## a-SiO<sub>2</sub> slab with 4.1 surface OH per nm², reaction O-H* + Ru(cymene)(chd) → O-Ru(chd)(cymene·H)* (Ru(cymene)(chd) = (1,3-cyclohexadiene)(p-cymene)ruthenium) at a full inhibitor layer of acetic acid (bound by AcOH + OH* → C2H3O2* + H2O; 3.4 per nm²), less one molecule per cell,, in-plane cell area 1.45 nm²
HSE06-D3(BJ)//r2SCAN+rVV10 results
remark: not checked against measurements; an unconfirmed saddle; one patch of a glass that a learned potential made; the slab has a lower form
TS energy relative to separated reactants: 1.34 eV
ΔE‡ (from the adsorbed state): 2.33 eV
ΔE‡ shift of the TS level by the inhibitor (inhibited − uninhibited, best site on each): 0.98 eV